Computed values

With N12-SX, we obtain for Ca2GeSnSr4Te8 [C2/m] a calculated Eg of 2.22 eV.

With DFT (LDA), we obtain for NaBaZnBi [F-43m] a calculated Eg of 0.61 eV.

Calculations on Pb2H2Cl4 [P21/c] with hybrid DFT (HSE06) yield a calculated Eg of 1.39 eV.

Calculations on NiRu2W [P4/mmm] with rMS-RPBEl yield a calculated Eg of 0.00 eV.